DFT results

HSE06 on r²SCAN geometries predicts that a Zn atom (bonded to 4 O; 3.59 Å from the defect) (the higher in coupling of 2 such) at an O vacancy holding one H (charge +1; as H on metal; the missing O was bonded to 2 In and 2 Zn; nearest metals Zn at 2.0 Å, Zn at 2.0 Å, In at 2.2 Å, In at 2.9 Å and Zn at 3.2 Å) in amorphous indium zinc oxide with an atomic In:Zn ratio of 1:5 (remark: such values missed their lab check; a learned potential made the glass) has a quadrupole coupling C_Q of ⁶⁷Zn of 9.1 MHz.
DFT (r2SCAN) predicts that a Zn atom (bonded to 5 O; 2.56 Å from the defect) at interstitial H (charge -1; as H on metal; nearest metals Zn at 1.7 Å, Zn at 1.7 Å, Zn at 2.6 Å, Zn at 2.7 Å and Zn at 3.0 Å) in a-In–Ga–Zn–O with cation ratio In:Ga:Zn = 2:1:3 (remark: such values missed their lab check; a learned potential made the glass; usually not the lowest form at this charge; includes a lasting rearrangement of the glass) has a quadrupole coupling C_Q of ⁶⁷Zn of 13.0 MHz and a field-gradient asymmetry η of 0.54.